A surface Ti atom (bonded to 10 Si; 2.1 Å below the surface's top heavy atom; one of 4 alike) of bare, unpassivated (001) surface of the C54 polymorph of TiSi₂ was studied in RPBE ΔSCF on r2SCAN+rVV10 geometries (remark: its lab check passed, but had no case like this; the thin slab distorts; the surface is metastable, as it has a lower form), where its Ti 2p3/2 CLS relative to the substrate component equals 0.30 eV. A surface Ti atom (bonded to 5 N, and to O of the adsorbate; 0.1 Å below the adsorbate-free surface's top heavy atom; one of 2 alike) beside reacted CF3COOH (split into C2F3O2 (on Ti) and H (on N)) on bare TiN(100) (coverage 0.86 per nm²) was studied in PBEsol ΔSCF on r2SCAN+rVV10 geometries (remark: its lab check passed, but had no case like this; other products may be lower), where its Ti 2p3/2 CLS relative to the substrate component equals 0.18 eV.